Calculated properties

formula & space group & system & functional & remark & electronic DOS in a window of about ±0.2 eV centered on the Fermi energy [states/eV per atom] \\
\hline
WMoSi4 & C2/m & - & DFT (PBEsol) & - & 0.086 \\
eta2-AlCu & - & (010)-oriented surface, 6.0 Å film & DFT (r2SCAN) & doubtful & 0.329 \\